[HSE06] B1 yttrium nitride, Sr atom occupying an Y lattice site (Sr_{Y}), 12.5% Sr substitution: theoretical widest gap in the density of states around EF = 1.134 eV, theoretical HOMO-LUMO energy gap ΔEHL = 0.000 eV [expt.: undoped YN (Fm-3m): band gap = 1.5 eV]
[PBEsol] Ga4N3As (Pmn21), neutral N vacancy (site 2 of 3), 32-atom cell: average DOS within approximately ±0.4 eV of the Fermi level = 0.175 states/eV per atom
[HSE06] BaWN3 (C2/m, no. 12), P atom occupying a N lattice site (P_{N}) (next to 1 N), 1-in-18 replacement: theoretical widest gap in the density of states around EF = 1.935 eV, theoretical HOMO-LUMO energy gap ΔEHL = 1.935 eV
[r2SCAN] La2NiZnO6 (C2/m, no. 12): cell length a = 9.420 Å, b lattice parameter = 5.425 Å, lattice constant c = 5.523 Å
[rVV10] ScTaO4 (scandium tantalate) (P2/m, no. 10), neutral Ta vacancy defect (Vac_{Ta}), 24-atom cell, chemical potentials of the pure elements (remark: doubtful: the cell, or its vacuum, may be too small for this result): E_form = 13.31 eV
[MS1] HgPbO3(11-20) surface (R-3, no. 148), thickness t = 11.6 Å: ionisation energy = 6.55 eV
[HSE06] Rb2TeSe2(110) surface (Cmc21, no. 36), thickness t = 6.3 Å: theoretical bandgap = 2.37 eV
[r2SCAN] RbFe2Te3 (C2221), Co substituting for Fe, 1 in 8 (remark: doubtful: the cells may differ in a second way, such as a distortion that only some of them made, so their differences needn't come from the stated change): energy of substitution = 0.11 eV
[r2SCAN+rVV10] PdCu3Ag5 (Imm2) (remark: doubtful: it includes the strain energy of another functional's geometry): ΔHf = 0.05 eV/atom
[r2SCAN+D3(BJ)] SrMgGe (Pnma), (001) surface, 4.2 Å film: surface energy γ = 0.76 J/m²
[MACE-MPA-0 (machine-learned potential)] C15 TaCo2 (Fd-3m), Ru substituting for Ta, 1 in 8: energy of substitution = 0.12 eV
[SevenNet-0 (machine-learned potential)] Pt2NiCuAl6 (Cm, no. 8) (remark: without LO-TO splitting): maximum zone-center phonon frequency (no LO-TO splitting) = 350 cm⁻¹
[r2SCAN] HfNi2As2 (P-3m1, no. 164), neutral antisite Hf on the Ni sublattice (Hf_{Ni}), 30-site supercell: average outward relaxation of the first-neighbor shell around the defect = 0.221 Å, maximum host-atom displacement = 0.731 Å
[PBEsol] YMnFeGe2, (100) surface slab, thickness ≈ 8 Å, Cr substituted for the outermost Mn: theoretical bandgap = 0.00 eV
[PBEsol] CoGaGe (P4/nmm), (100) surface, 11.8 Å film: surface energy γ = 1.28 J/m²
[PET-MAD-S 1.6 (machine-learned potential)] Sr2PtH6(110) surface (Cmce, no. 64), thickness t = 10.2 Å: surface energy γ = 0.67 J/m²
[r2SCAN+rVV10] Ge3O4(010) surface (Pbam, no. 55), thickness t = 8.4 Å: ionisation energy = 6.01 eV
[PBEsol] ordered Ge0.5Si0.5C(100) surface (Ama2, no. 40), thickness t = 13.2 Å: average DOS within approximately ±0.2 eV of the Fermi level = 0.241 states/eV per atom
[PBEsol] Sc2ZrNiAu2Al3(010) surface (Amm2, no. 38), thickness t = 12.5 Å: work function Φ = 3.85 eV
[PET-OMat-S (machine-learned potential)] Pb4Sn4Se2Te3S3 (Pm): G_VRH = 15.07 GPa, VRH Young's modulus = 38.31 GPa, maximum zone-centre phonon frequency ω_max of the modelled cell = 205.8 cm⁻¹, enthalpy of mixing ΔH_mix from the R3m end members Pb2Sn2SeTe3 and Pb2Sn2SeS3 = 29.33 meV per atom, Voigt-Reuss-Hill Poisson ratio ν_VRH = 0.271, longitudinal sound speed in the polycrystalline material = 2.728 km/s
[r2SCAN] CsUAuTe3 (Cmcm), (110) surface, 8.4 Å film: highest spin magnetic moment among all atomic sites = 2.262 Bohr magnetons
[r2SCAN+SOC] SrY2F8 (C2, no. 5): me* = 1.01 mₑ
[r2SCAN0] Rh2AlGa (P21) (remark: doubtful: it includes the strain energy of another functional's geometry): enthalpy of mixing ΔH_mix from the P213 end members RhAl and RhGa = 0.378 meV per atom
[PET-MAD-S 1.6 (machine-learned potential)] Mg2ZnTe3(010) surface (Cc, no. 9), thickness t = 13.4 Å: surface energy γ = 0.35 J/m²